Calculated properties

With PBEsol, we obtain for wurtzite ZnS (P63mc) a wavenumber of the lowest-lying optical phonon at the Brillouin zone centre (negative if imaginary) of 66.88 cm-1 and an average high-frequency dielectric constant of 5.990. In the lab, ZnS (zincblende, F-43m) shows an electronic permittivity of 5.